When monoclinic VAcCsS4 in P21/m is calculated with r2SCAN+rVV10 shifted to the HSE06 gap, the theoretical blueshift of the absorption onset from the bandgap is 0.10 eV, the photon energy at which the direct absorption coefficient reaches 10 μm⁻¹ is 2.25 eV, the direct optical absorption coefficient α at λ = 589 nm is 1.2 per μm and the theoretical maximum power conversion efficiency of a 0.5 μm thick solar cell from direct absorption is 20.7 %.